Computed values

| Formula | Space group | System | Theory | Remark | Direct MPE hole capture cross section at room temperature (initial charge +1) [cm²] |
|---|---|---|---|---|---|
| rutile GeO2 | P42/mnm | Tc on Ge's site, net spin 1 μB at charge +2 and 2 μB at charge +1 | r2SCAN + one-dimensional multiphonon theory with HSE06 coupling | such values missed their lab check badly, and real capture can be far faster | 7.1e-21 |